ZrWMo2Si8 (space group P4/mmm) by LDA (VWN) => theoretical electronic band gap 0.00 eV
Zn2CdSTe2 (space group I-4m2), uniaxially strained by +3% along [001], zero transverse strain by DD-PBE0 => theoretical electronic band gap 1.47 eV
In5N3As2 (space group R3m) by HSE06 => theoretical electronic band gap 0.00 eV
TiSrO3 (space group Imma) by HSE06 => theoretical electronic band gap 3.38 eV [experiment: TiSrO3 (perovskite): band gap = 3.2 eV (indirect, approximate)]
ordered AuBr0.5I0.5 (space group P-421m) by rVV10 => theoretical electronic band gap 1.28 eV
WMnNiAl (space group F-43m), +4.5% shear strain between [001] and [110] by r²SCAN => theoretical electronic band gap 0.00 eV
BiAuLiCs (space group Ama2) by HSE06 => theoretical electronic band gap 0.56 eV
PbS (space group P21/m), P = 6 GPa by HSE06 => theoretical electronic band gap 0.77 eV [experiment: PbS (galena, Fm-3m) at ambient pressure: band gap = 0.4 eV]
AuAsTe4 (space group C2/m), -0.75% uniaxial strain along [100] by WC => theoretical electronic band gap 0.00 eV
Cu3Ru5 (space group P-6m2) by HSEsol => theoretical electronic band gap 0.00 eV
AuSrF5 (space group P-1) by PBEsol => theoretical electronic band gap 2.15 eV
AlBr2I (space group P-1), P = 6 GPa by HSE06+D3 => theoretical electronic band gap 3.46 eV
Sr2NH (space group P-3m1) by rVV10 => theoretical electronic band gap 1.55 eV
Al5In2As4P3 (space group R3m) by HSE12 => theoretical electronic band gap 1.80 eV
AgTiHf (space group P4/nmm) by HISS+SOC => theoretical electronic band gap 0.00 eV
HgZnTe2 (space group P-4m2) by SOGGA11-X => theoretical electronic band gap 2.50 eV
Ba3SrTa2O9 (space group P-3m1), +2.4% biaxial strain in the (10-10) plane, other dimensions held by HISS => theoretical electronic band gap 5.77 eV
GaSBr (space group C2/m) by BEEF-vdW => theoretical electronic band gap 2.27 eV
BeCdZn2S4 (space group R3m), -1.5% biaxial strain in the (0001) plane by TPSS => theoretical electronic band gap 1.82 eV
YbK2Cl4 (space group I4/mmm) by HSE06 => theoretical electronic band gap 2.52 eV
Na3TeO3F3 (space group R3), P = 6 GPa by optB88-vdW => theoretical electronic band gap 3.00 eV
PdSrH6 (space group R-3m), -2.25% uniaxial deformation along [0001] by HSE06 => theoretical electronic band gap 2.74 eV
Ba4SSe3 (space group Cmmm), -1.2% biaxial strain in the (100) plane by LDA => theoretical electronic band gap 1.82 eV
CaO2 (space group Immm), at 5 GPa by GLLB-SC => theoretical electronic band gap 4.30 eV